Computed values

With PBEsol ΔSCF on r²SCAN+rVV10 geometries, we obtain for a C atom (bonded to 3 H and Hf) of intact adsorbed Hf(MeCp)2Me(OMe) on amorphous SiO2 after drying, with 1.4 free OH/nm² and exposed, strained Si centers (coverage = 0.69/nm2) (remark: not checked against measurements; one small patch, and a learned potential made the glass; the surface is metastable, as it has a lower form) a core-level C 1s binding-energy shift (relative to C bonded to 3 H and Hf in gaseous Hf(MeCp)2Me(OMe)) of -0.03 eV.